Computed values

cubic Ca<sub>4</sub>Al<sub>6</sub>O<sub>13</sub> (100) on tetragonal Ba<sub>2</sub>ZrO<sub>4</sub> (001) was studied in r2SCAN+rVV10 with HSE06 band edges, where its valence band offset of the film with respect to the substrate equals -1.09 eV and its conduction band offset of the film with respect to the substrate equals -0.10 eV.
YIr on Si(110) was studied in r²SCAN, where its energy per unit interface area equals 0.08 J/m².
PdSb<sub>2</sub> deposited on 4H-SiC (0001) was studied in r²SCAN, where its energy per unit interface area equals 1.76 J/m².
Within r2SCAN+rVV10, a tetragonal Ca<sub>2</sub>ZnN<sub>2</sub> (001)/orthorhombic GeS (001) junction is found to have an interfacial work of separation of 1.13 J/m², a smallest cross-interface atomic separation of 1.86 Å and an interface dipole Δ of -2.51 eV.
Within r2SCAN+rVV10 with HSE06 band edges, cubic AlAs (110) on cubic HoN (100) (remark: 4f levels left out) is found to have a valence band offset of the film with respect to the substrate of 0.20 eV and a conduction band offset of the film with respect to the substrate of 1.35 eV.
Within r²SCAN, amorphous HfO<sub>2</sub> with an AlBa overlayer (remark: a learned potential made the glass) is found to have an electrode work function (WF) after interface cleavage of 2.343 eV and an ideal work of separation with unrelaxed surfaces of 1.979 J/m².
a cubic SrMg (110)/orthorhombic InGaN<sub>2</sub> (100) [wurtzite (11-20)] junction was studied in r2SCAN+rVV10 (remark: this method failed a lab check: work of separation), where its interfacial work of separation equals 2.03 J/m².
ScCu deposited on AlGaN<sub>2</sub> (0001) was studied in r²SCAN, where its energy per unit interface area equals -1.03 J/m².
cubic Gd<sub>2</sub>Ti<sub>2</sub>O<sub>7</sub> (100) on cubic BN (100) was studied in r2SCAN+rVV10 with HSE06 band edges (remark: 4f levels left out), where its valence band offset of the film with respect to the substrate equals -2.77 eV and its conduction band offset of the film with respect to the substrate equals -4.07 eV.
Within r2SCAN+rVV10, Pm-3m LuMg(100) on P41212 SiO2(001) is found to have a smallest cross-interface atomic separation of 2.02 Å.
Within r2SCAN+rVV10, Fm-3m La(100) on P4/nmm LaOBr(001) is found to have a smallest cross-interface atomic separation of 3.20 Å and an interface dipole Δ of -0.35 eV.
TiSi deposited on SiGe (110) was studied in r2SCAN with HSE06 band edges, where its Schottky barrier height for electrons equals 0.63 eV and its Schottky barrier height for holes equals 0.40 eV.
the 2D heterostructure GaSe/Bi<sub>2</sub>Te<sub>2</sub>S was studied in r2SCAN+rVV10 with HSE06 band edges (remark: this method failed a lab check: barrier for holes), where its valence band offset of the bottom layer with respect to the top layer equals 0.703 eV.
a cubic Y<sub>2</sub>C<sub>3</sub> (100)/orthorhombic CaAg (001) junction was studied in r2SCAN+rVV10, where its interfacial work of separation equals 1.63 J/m², its smallest cross-interface atomic separation equals 2.40 Å and its contact potential equals -0.35 eV.
Within HSE06 with r2SCAN's spin-orbit shift, the 2D heterostructure In2Se3-oct/MoTe<sub>2</sub> (remark: unreliable, as it has next to no gap) is found to have a computed energy gap of the bottom layer of 1.367 eV and a computed energy gap of the top layer of 1.504 eV.
Pm-3m ZrIr3(111) on P-3m1 Ba5Ta4O15(0001) was studied in r2SCAN+rVV10 (remark: this method failed a lab check: work of separation), where its interfacial work of separation equals 1.28 J/m².
cubic CdSe (110) on trigonal Te (10-10) was studied in r2SCAN+rVV10 with HSE06 band edges, where its valence band offset of the film with respect to the substrate equals -0.85 eV and its conduction band offset of the film with respect to the substrate equals 0.13 eV.
Within r²SCAN, a film of amorphous Al<sub>2</sub>Si<sub>2</sub>O<sub>7</sub> on Si (remark: a learned potential made the glass; this method failed its lab check) is found to have a dielectric film density of 2.375 g/cm³ and a high-frequency dielectric constant of the insulator of 2.264.
a W (111) [Im-3m]/rhombohedral YOF (0001) junction was studied in r2SCAN+rVV10, where its smallest cross-interface atomic separation equals 2.28 Å and its interface dipole Δ equals 1.33 eV.
Pd<sub>3</sub>B deposited on AlGaAs<sub>2</sub> (110) was studied in r2SCAN with HSE06 band edges (remark: this method failed its lab check), where its Schottky barrier height for electrons equals 0.82 eV and its Schottky barrier height for holes equals 0.92 eV.
interfacial N occupying the Si site in the C54-TiSi<sub>2</sub>(111)/Si(001) contact (1.12×10¹⁴ per cm²) was studied in r²SCAN (remark: another sort of site lies lower; the reference site may not be converged; an idealized interface; this method failed its lab check), where its E<sub>seg</sub> (from bulk Si) equals -2.49 eV, its E<sub>seg</sub> (bulk C54-TiSi<sub>2</sub> → interface) equals -2.95 eV and its partition energy between C54-TiSi<sub>2</sub> and Si (E in C54-TiSi<sub>2</sub> minus E in Si) equals 0.46 eV.
amorphous Al<sub>2</sub>O<sub>3</sub> with a crystalline WAlC<sub>2</sub> overlayer, with 2 O/nm² at the interface was studied in r2SCAN with HSE06 band edges (remark: a learned potential made the glass; doubtful), where its Schottky barrier height for holes equals 4.308 eV.
a tetragonal MnPt (110)/trigonal Se (10-10) junction was studied in r2SCAN+rVV10, where its smallest cross-interface atomic separation equals 2.38 Å and its interface dipole Δ equals -0.26 eV.
Within r2SCAN+rVV10, a monoclinic InGa<sub>3</sub>N<sub>4</sub> (010) [wurtzite (11-20)]/orthorhombic OsP<sub>2</sub> (001) junction is found to have an interfacial work of separation of 2.48 J/m², a smallest cross-interface atomic separation of 1.75 Å and an interface dipole Δ of -0.83 eV.